DFT results

Within r²SCAN+rVV10, Cs2Ce2Se5 (Cmce) is found to have an electron occupation of the 5p subshell per cesium atom of 6.0, a VBM-referenced center of mass of the occupied Cs 5p partial DOS of -8.37 eV, an electron occupation of the 5d subshell per cerium atom of 2.1, an electron occupation of the 4f subshell per cerium atom of 1.1, a VBM-referenced center of mass of the occupied Ce 4f partial DOS of -0.90 eV and an electron occupation of the 4p subshell per selenium atom of 4.6.

Cs2Ce2ScS6 (C2/m) was studied in r²SCAN+rVV10, where its electron occupation of the 3p subshell per sulfur atom equals 4.8 and its mean energy of the filled sulfur 3p states measured from the Fermi level equals -2.48 eV.

tetragonal AgCuHgSnSe4 (No. 82) was studied in r²SCAN+rVV10, where its electron occupation of the 5s subshell per tin atom equals 1.3, its mean energy of the filled tin 5s states measured from the Fermi level equals -8.52 eV, its electron occupation of the 5p subshell per tin atom equals 2.0, its electron occupation of the 4p subshell per selenium atom equals 4.7 and its mean energy of the filled selenium 4p states measured from the Fermi level equals -3.36 eV.

Within r2SCAN, orthorhombic Ba14SrIr (No. 44) is found to have an electron occupation of the 5p subshell per barium atom of 6.0, a mean energy of the filled barium 5p states measured from the Fermi level of -14.71 eV, an electron occupation of the 5d subshell per iridium atom of 8.8 and a mean energy of the filled iridium 5d states measured from the Fermi level of -1.92 eV.

Within r2SCAN, tetragonal Pt9Cu2Au (No. 123) is found to have an electron occupation of the 5d subshell per platinum atom of 9.0, a mean energy of the filled platinum 5d states measured from the Fermi level of -3.30 eV, an electron occupation of the 3d subshell per copper atom of 9.7, a mean energy of the filled copper 3d states measured from the Fermi level of -2.25 eV, an electron occupation of the 5d subshell per gold atom of 9.6 and a mean energy of the filled gold 5d states measured from the Fermi level of -4.51 eV.

RbCuThTe3 (Cmcm) was studied in r²SCAN+rVV10, where its electron occupation of the 4p subshell per rubidium atom equals 6.0, its VBM-referenced center of mass of the occupied Rb 4p partial DOS equals -11.19 eV, its electron occupation of the 3d subshell per copper atom equals 9.8, its VBM-referenced center of mass of the occupied Cu 3d partial DOS equals -1.86 eV, its electron occupation of the 6d subshell per thorium atom equals 2.5 and its electron occupation of the 5f subshell per thorium atom equals 0.6.

Within r²SCAN+rVV10, NaBiIn2Br6 (P21/c) is found to have an electron occupation of the 4p subshell per bromine atom of 5.4 and a VBM-referenced center of mass of the occupied Br 4p partial DOS of -2.35 eV.

Within r2SCAN, orthorhombic PdSn3 (No. 64) is found to have an electron occupation of the 4d subshell per palladium atom of 9.3, a mean energy of the filled palladium 4d states measured from the Fermi level of -3.79 eV, an electron occupation of the 5s subshell per tin atom of 1.6, a mean energy of the filled tin 5s states measured from the Fermi level of -7.01 eV, an electron occupation of the 5p subshell per tin atom of 2.4 and a mean energy of the filled tin 5p states measured from the Fermi level of -3.51 eV.

rhombohedral CaSc3Ni8 (No. 160) was studied in r2SCAN, where its electron occupation of the 3d subshell per scandium atom equals 2.0, its mean energy of the filled scandium 3d states measured from the Fermi level equals -2.26 eV, its electron occupation of the 3d subshell per nickel atom equals 8.9 and its mean energy of the filled nickel 3d states measured from the Fermi level equals -1.96 eV.

Within r2SCAN, trigonal La2MgZn6 (No. 164) is found to have an electron occupation of the 5d subshell per lanthanum atom of 3.0, a mean energy of the filled lanthanum 5d states measured from the Fermi level of -1.80 eV, an electron occupation of the 4f subshell per lanthanum atom of 0.2, a mean energy of the filled lanthanum 4f states measured from the Fermi level of -1.13 eV, an electron occupation of the 3d subshell per zinc atom of 10 and a mean energy of the filled zinc 3d states measured from the Fermi level of -7.34 eV.

Within r2SCAN, tetragonal La2Hf2O5S2 (No. 139) is found to have an electron occupation of the 5d subshell per lanthanum atom of 1.5, a VBM-referenced center of mass of the occupied La 5d partial DOS of -3.01 eV, an electron occupation of the 4f subshell per lanthanum atom of 0.2, a VBM-referenced center of mass of the occupied La 4f partial DOS of -1.75 eV, an electron occupation of the 5d subshell per hafnium atom of 1.7 and a VBM-referenced center of mass of the occupied Hf 5d partial DOS of -4.02 eV.

monoclinic antimony arsenide (No. 12) was studied in r²SCAN+rVV10, where its electron occupation of the 4p subshell per arsenic atom equals 3.3 and its mean energy of the filled arsenic 4p states measured from the Fermi level equals -3.57 eV.

monoclinic LiTlYBr5 (No. 15) was studied in r²SCAN+rVV10, where its electron occupation of the 6s subshell per thallium atom equals 2.0, its VBM-referenced center of mass of the occupied Tl 6s partial DOS equals -3.18 eV, its electron occupation of the 6p subshell per thallium atom equals 0.7, its electron occupation of the 4d subshell per yttrium atom equals 1.6, its electron occupation of the 4p subshell per bromine atom equals 5.5 and its VBM-referenced center of mass of the occupied Br 4p partial DOS equals -1.54 eV.

cubic Zn4InGa (No. 216) was studied in r2SCAN, where its electron occupation of the 4s subshell per gallium atom equals 1.6, its mean energy of the filled gallium 4s states measured from the Fermi level equals -5.31 eV, its electron occupation of the 4p subshell per gallium atom equals 2.6 and its mean energy of the filled gallium 4p states measured from the Fermi level equals -3.91 eV.

Within r2SCAN, tetragonal Mg2AuBi (No. 123) is found to have an electron occupation of the 5d subshell per gold atom of 9.8, a mean energy of the filled gold 5d states measured from the Fermi level of -5.17 eV, an electron occupation of the 6s subshell per bismuth atom of 1.9, a mean energy of the filled bismuth 6s states measured from the Fermi level of -11.17 eV, an electron occupation of the 6p subshell per bismuth atom of 3.9 and a mean energy of the filled bismuth 6p states measured from the Fermi level of -3.11 eV.

Within r2SCAN, rhombohedral CoFeN2 (No. 160) is found to have an electron occupation of the 3d subshell per cobalt atom of 7.3, a mean energy of the filled cobalt 3d states measured from the Fermi level of -2.93 eV, an electron occupation of the 3d subshell per iron atom of 6.2, a mean energy of the filled iron 3d states measured from the Fermi level of -3.71 eV, an electron occupation of the 2p subshell per nitrogen atom of 4.3 and a mean energy of the filled nitrogen 2p states measured from the Fermi level of -5.03 eV.